Computed values

| Formula | Symmetry | Case | Functional | Remark | Result |
|---|---|---|---|---|---|
| GaBSb$_2$ | R3m | - | DFT-PBEsol | - | density of states within about 0.2 eV of the Fermi level 0.042 states/eV per atom |
| TiMoN | I-4m2 | +0.8% biaxial strain in the (001) plane | LAK | - | density of states within about 0.2 eV of the Fermi level 0.470 states/eV per atom |
| AlAuLu$_2$Se$_5$ | P3m1 | external pressure of 2 GPa | rev-vdW-DF2 | - | density of states within about 0.2 eV of the Fermi level 0.158 states/eV per atom |
| MoWN$_2$ | Pmm2 | ε_[100] = -1%, uniaxial | revTPSS | doubtful: the average over energy may be far from the value at the Fermi level itself, and can even change the other way | density of states within about 0.2 eV of the Fermi level 0.519 states/eV per atom |
| hexagonal Ag$_2$O | - | (0001)-plane biaxial strain: +3% | DFT (LDA) | - | density of states within about 0.2 eV of the Fermi level 0.566 states/eV per atom; mean Fermi velocity 4.274 10⁵ m/s; energy relative to the unstrained cell 5.897 meV/atom; mean in-plane stress, positive in tension 2.308 GPa |
| VAsH | P3m1 | on the lattice of VAsF | PW91 | - | density of states within about 0.2 eV of the Fermi level 0.458 states/eV per atom |
| SiC | Fmmm | - | DFT (r2SCAN) | - | density of states within about 0.2 eV of the Fermi level 0.315 states/eV per atom |
| ZrCaTe$_3$ | P6$_3$/mmc | - | PW91 | doubtful | density of states within about 0.2 eV of the Fermi level 0.461 states/eV per atom |
| CuSiO$_3$ | Pmn2$_1$ | external pressure of 1 GPa | PBE+D3(BJ) | - | density of states within about 0.2 eV of the Fermi level 0.369 states/eV per atom |
| Al$_4$Cu | C2/m | external pressure of 10 GPa | DFT (LDA) | - | density of states within about 0.2 eV of the Fermi level 0.341 states/eV per atom |
| Co3GaN | Pm-3m | on the lattice of Cr3GaN | DFT-PBEsol | - | density of states within about 0.2 eV of the Fermi level 0.639 states/eV per atom; spin polarisation near the Fermi level -29.42 %; shear modulus (Hill average) 88.21 GPa; Young's modulus (Hill average) 226.6 GPa; elastic constant C11 322.6 GPa; elastic constant C12 101.2 GPa |
| SnSSe | - | 2D form, lattice fixed to that of WSSe | DFT (r2SCAN) | - | density of states within about 0.2 eV of the Fermi level 0.621 states/eV per atom |